Simulation summary

* KAg2PSe4 [I-42m], with the lattice vectors of KAg2PS4: optPBE-vdW theoretical band gap 0.5 eV